First-principles data

Formula & Space group & System & Method & Remark & γ$_{surf}$ [J/m2] & expt. \\
\hline
monoclinic As$_{2}$Se$_{3}$ (1 0 1) surface & C2/m & - & r2SCAN+rVV10 & - & 0.2 & - \\
Ho4GaS3 & Pm-3m & (100) surface & r²SCAN & - & 0.8 & - \\
monoclinic ordered Sn$_{0.5}$Ge$_{0.5}$Te (0 0 1) surface & Pm & - & r2SCAN+rVV10 & - & 0.3 & - \\
tetragonal NaNi$_{4}$H$_{8}$ (1 1 0) surface & I$\bar{4}$m2 & nonmagnetic calculation & r²SCAN & perhaps lowered by a distortion & 0.9 & - \\
tetragonal Ta$_{5}$W$_{2}$ (1 0 7) surface & I4/mmm & - & r²SCAN & - & 2.8 & - \\
tetragonal Ba$_{2}$CaWO$_{6}$ (0 0 1) surface & I4/m & - & r²SCAN & - & 1.1 & - \\
tetragonal U$_{2}$RuC$_{2}$ (1 1 0) surface & I4/mmm & - & r²SCAN & - & 1.7 & - \\
CaAg2Ge2 & I4/mmm & (103) surface & PBEsol & - & 0.9 & - \\
hexagonal MnFeAs (10$\bar{1}$1) surface & P$\bar{6}$2m & - & r²SCAN & - & 0.9 & - \\
TiZnAl2 & P4/mmm & (100) surface & r2SCAN+rVV10 & - & 2.0 & - \\
MgZr(BO3)2 & R-3 & (10-17) surface & r²SCAN & - & 0.9 & - \\
4H-SiC (10$\bar{1}$2) surface & - & - & r²SCAN & may be polar & 3.6 & SiC (phase not stated): mean surface energy 2.8 J/m² (ceramic) \\
hercynite (FeAl$_{2}$O$_{4}$) & - & (1 0 0)-oriented surface & r²SCAN & may be polar & 1.5 & - \\
orthorhombic MgMnTiS$_{4}$ (1 1 0) surface & Imma & - & r²SCAN & - & 0.5 & - \\
hexagonal Bi$_{3}$OTe$_{3}$ (10$\bar{1}$0) surface & P6$_{3}$/m & - & r2SCAN+rVV10 & - & 0.4 & - \\
B3 CaS (1 1 0) surface & - & - & r²SCAN & - & 0.6 & - \\
orthorhombic CaBe$_{2}$Te$_{3}$ (1 1 0) surface & Imm2 & - & r²SCAN & - & 0.3 & - \\
tetragonal AuTl$_{8}$ (1 1 0) surface & I4/mmm & - & r²SCAN & - & 0.3 & - \\
rhombohedral Ba$_{3}$CdO$_{4}$ (01$\bar{1}$5) surface & R$\bar{3}$c & - & r²SCAN & perhaps lowered by a distortion & 0.6 & - \\
trigonal Ba$_{3}$O$_{2}$Cl (01$\bar{1}$2) surface & P$\bar{3}$m1 & - & r²SCAN & - & 0.3 & - \\
orthorhombic Fe$_{4}$Zn (0 0 1) surface & Fmmm & - & r²SCAN & - & 1.7 & - \\
monoclinic C$_{2}$F$_{4}$ (1 0 $\bar{2}$) surface & P2$_{1}$/c & - & r2SCAN+rVV10 & - & 0.1 & - \\
WCoB & Pnma & (001) surface, no spin & r²SCAN & - & 3.8 & - \\
orthorhombic Ti$_{2}$Pd$_{2}$Au (1 0 0) surface & Cmcm & - & r²SCAN & - & 2.0 & - \\